Simulation summary

At the HSE level, an iron dopant on an aluminum site (FeAl) in corundum (Al2O3) (charge 0, spin 5/2, about C3 symmetry, nucleus: Fe with 6 O at 1.92 to 2.07 Å, part of the defect and with the most spin) (remark: transition-metal guests' couplings missed their lab check; the orbital term is left out, and may be large) shows a principal value of A(⁵⁷Fe) closest to zero of -20.4 MHz, a principal component of the ⁵⁷Fe hyperfine tensor (second largest in magnitude) of -20.4 MHz, a principal ⁵⁷Fe hyperfine coupling constant of largest magnitude of -20.7 MHz and a core-electron contribution to the iron-57 contact hyperfine constant of -29.6 MHz.
According to HSE, an iron dopant on a hafnium site (FeHf) in HfZrO4 (Pc) (polar orthorhombic phase, Hf and Zr in alternate (001) planes, charge 0, spin 3, about C1 symmetry, nucleus: Fe with 6 O at 2.03 to 2.09 Å, part of the defect and with the most spin) (remark: transition-metal guests' couplings missed their lab check; a lower, rearranged state exists; the orbital term is left out, and may be large) has a principal value of A(⁵⁷Fe) closest to zero of -18.1 MHz, a principal component of the ⁵⁷Fe hyperfine tensor (second largest in magnitude) of -18.3 MHz, a principal ⁵⁷Fe hyperfine coupling constant of largest magnitude of -18.3 MHz and a core-electron contribution to the iron-57 contact hyperfine constant of -25.0 MHz.
At the HSE level, interstitial Fe next to interstitial H in diamond cubic Si (Fd-3m) (charge +2, spin 3/2, about Cs symmetry, nucleus: Fe with 10 Si at 2.42 to 2.81 Å, part of the defect and with the most spin) (remark: transition-metal guests' couplings missed their lab check; the orbital term is left out, and may be large) shows a principal value of A(⁵⁷Fe) closest to zero of -11.4 MHz, a principal component of the ⁵⁷Fe hyperfine tensor (second largest in magnitude) of -14.3 MHz, a principal ⁵⁷Fe hyperfine coupling constant of largest magnitude of -18.1 MHz and a core-electron contribution to the iron-57 contact hyperfine constant of -30.1 MHz.
At the HSE level, Fe on Hf's site in monoclinic HfO2 (P21/c) (charge +1, spin 5/2, about C1 symmetry, nucleus: Fe with 6 O at 1.80 to 2.21 Å, part of the defect and with the most spin) (remark: transition-metal guests' couplings missed their lab check; the orbital term is left out, and may be large) shows a principal value of A(⁵⁷Fe) closest to zero of -6.45 MHz, a principal component of the ⁵⁷Fe hyperfine tensor (second largest in magnitude) of -13.4 MHz, a principal ⁵⁷Fe hyperfine coupling constant of largest magnitude of -13.9 MHz and a core-electron contribution to the iron-57 contact hyperfine constant of -25.5 MHz.
At the HSE level, an iron dopant on a silicon site (FeSi) in quartz (SiO2) (P3221) (charge -2, spin 2, about C2 symmetry, nucleus: Fe with 4 O at 1.95 Å, part of the defect and with the most spin) (remark: transition-metal guests' couplings missed their lab check; the orbital term is left out, and may be large) shows a principal value of A(⁵⁷Fe) closest to zero of -7.75 MHz, a principal component of the ⁵⁷Fe hyperfine tensor (second largest in magnitude) of -24.7 MHz, a principal ⁵⁷Fe hyperfine coupling constant of largest magnitude of -26.7 MHz and a core-electron contribution to the iron-57 contact hyperfine constant of -30.7 MHz.
According to HSE, a hydrogen–iron defect pair (H_i–Fe_Ga) in wurtzite GaN (charge 0, spin 2, about Cs symmetry, nucleus: Fe with 1 H at 1.87 Å and 3 N at 1.93 to 1.94 Å, part of the defect and with the most spin) (remark: transition-metal guests' couplings missed their lab check; the orbital term is left out, and may be large) has a principal value of A(⁵⁷Fe) closest to zero of -12.2 MHz, a principal component of the ⁵⁷Fe hyperfine tensor (second largest in magnitude) of -12.5 MHz, a principal ⁵⁷Fe hyperfine coupling constant of largest magnitude of -27.3 MHz and a core-electron contribution to the iron-57 contact hyperfine constant of -29.3 MHz.
At the HSE level, an iron dopant on an indium site (FeIn) in cubic In2O3 (charge +1, spin 2, on the In site with 6 O at a mean 2.19 Å, about C2 symmetry, nucleus: Fe with 6 O at 1.87 to 2.15 Å, part of the defect and with the most spin) (remark: transition-metal guests' couplings missed their lab check; the orbital term is left out, and may be large) shows a principal value of A(⁵⁷Fe) closest to zero of -9.75 MHz, a principal component of the ⁵⁷Fe hyperfine tensor (second largest in magnitude) of -17.0 MHz, a principal ⁵⁷Fe hyperfine coupling constant of largest magnitude of -17.5 MHz and a core-electron contribution to the iron-57 contact hyperfine constant of -32.6 MHz.
According to HSE, an iron dopant on a titanium site (FeTi) in anatase TiO2 (I41/amd) (charge 0, spin 2, about D2d symmetry, nucleus: Fe with 6 O at 1.83 to 1.98 Å, part of the defect and with the most spin) (remark: transition-metal guests' couplings missed their lab check; the orbital term is left out, and may be large) has a principal value of A(⁵⁷Fe) closest to zero of -16.1 MHz, a principal component of the ⁵⁷Fe hyperfine tensor (second largest in magnitude) of -16.1 MHz, a principal ⁵⁷Fe hyperfine coupling constant of largest magnitude of -27.4 MHz and a core-electron contribution to the iron-57 contact hyperfine constant of -31.1 MHz.